crystal; symmetry; case; theory; result
simple cubic silicon; -; initial space group R3̄m; GFN1-xTB (tight binding); "density of states within about 0.4 eV of the Fermi level 0.672 states/eV per atom; energy relative to the Pm-3m structure -2.32 meV/atom"
monoclinic Sn₃Sb₂Se₃Te₃; C2/m; -; DFT-r2SCAN; density of states within about 0.4 eV of the Fermi level 0.314 states/eV per atom